Calculated properties

r2SCAN+SOC predicts that a neutral S vacancy (site 8 of 8) in ZrWMo2S8 (space group P3m1) (36-atom cell) has a density of states within about 0.4 eV of the Fermi level of 0.189 states/eV per atom. N12 gives a neutral La-on-Pd antisite in La2PdAs2 (space group P63/mmc) (30-atom cell) a density of states within about 0.4 eV of the Fermi level of 0.416 states/eV per atom. DFT-PBEsol gives substitutional Hf on the vanadium site (Hf$_{V}$) in VRu$_{2}$Zn (space group P4/mmm) (12.5% Hf) a density of states within about 0.4 eV of the Fermi level of 0.741 states/eV per atom. DFT-HSE06 predicts that Mg substituting for Ag (10-fold site) in Ba5Ag3 (space group Fmmm) (1 in 12) has a density of states within about 0.4 eV of the Fermi level of 0.828 states/eV per atom. DFT-PBEsol gives a neutral Ag vacancy in ZrPd2Ag (space group P4/mmm) (32-atom cell) a density of states within about 0.4 eV of the Fermi level of 0.443 states/eV per atom. r2SCAN+SOC predicts that Pd$_{4}$Ag$_{5}$ (space group C2/m) has a density of states within about 0.4 eV of the Fermi level of 0.389 states/eV per atom. DFT-PBEsol predicts that Cr substituting for Au in L12 AuCu3 (space group Pm-3m) (1 in 8) has a density of states within about 0.4 eV of the Fermi level of 0.316 states/eV per atom, a spin polarisation near the Fermi level of -1.40 % and a largest spin moment on one atom of 3.110 μB. r2SCAN+D3(BJ)-ATM gives a neutral H interstitial defect (H$_{i}$) in CaRh$_{6}$As$_{4}$ (space group P$\bar{6}$m2) (33-atom cell) a density of states within about 0.4 eV of the Fermi level of 0.433 states/eV per atom. DFT-r2SCAN predicts that a neutral Mo vacancy in MoPtPdNi (space group P4mm) (32-atom cell) has a density of states within about 0.4 eV of the Fermi level of 0.884 states/eV per atom. r2SCAN+SOC predicts that Y$_{3}$PtPd$_{2}$In$_{3}$ (space group P31m) has a density of states within about 0.4 eV of the Fermi level of 0.619 states/eV per atom. GAM gives substitutional Hg on the Zn site (HgZn) in Mg$_{3}$Pt$_{3}$Zn$_{2}$ (space group P6$_{3}$/mcm) (1 in 8) a density of states within about 0.4 eV of the Fermi level of 0.375 states/eV per atom. vdW-DF2 predicts that Pd$_{13}$Te$_{3}$ (space group Fd$\bar{3}$m) has a density of states within about 0.4 eV of the Fermi level of 0.603 states/eV per atom. r2SCAN+D3(BJ) predicts that TaS$_{5}$ (space group P2$_{1}$/m) has a density of states within about 0.4 eV of the Fermi level of 0.260 states/eV per atom. DFT-r2SCAN predicts that TiV$_{2}$Sn (space group P4$_{2}$/mmc) has a density of states within about 0.4 eV of the Fermi level of 1.343 states/eV per atom. vdW-DF2 gives In substituting for Si in SrPdAuSi2 (space group I-4m2) (1 in 10) a density of states within about 0.4 eV of the Fermi level of 0.462 states/eV per atom. BEEF-vdW gives Pt$_{4}$SSe$_{4}$Te$_{3}$ (space group Pm) a density of states within about 0.4 eV of the Fermi level of 0.313 states/eV per atom.